Q: What does transition-state theory with Eckart tunneling on ωB97M-V//ωB97X-D3(BJ) give for the gas-phase protolysis W(NH2)Cl4 + NH3 → W(NH2)2Cl3 + HCl (remark: this method missed its lab check on rates; strong spin-orbit coupling is left out)?
A: The log10 per-collision reaction probability (HPL, 100 °C) is -8.0, the log10 per-collision reaction probability (HPL, 200 °C) is -7.3, the log10 per-collision reaction probability (HPL, 300 °C) is -6.8 and the log10 per-collision reaction probability (HPL, 400 °C) is -6.4.

Q: What does r²SCAN+rVV10 give for the etch step (*Ge)2(*GeBr)GeBr + H2O(g) → (*Ge)2(*GeBr)Ge(OH) + HBr(g) (H2O replacing Br) on (100) germanium with a 2×1 dimer reconstruction and every dimer atom singly Br-terminated (in-plane cell area of 1.28 nm²)?
A: The Ge-O distance at the transition state (a bond that the reaction forms) is 1.87 Å, the Br-H distance at the transition state (a bond that the reaction forms) is 1.64 Å, the oxygen–hydrogen separation in the transition state for the bond that breaks is 1.25 Å, the germanium–bromine separation in the transition state for the bond that breaks is 3.46 Å and the lower limit for the imaginary reaction-coordinate frequency of the activated complex is 200 cm^-1.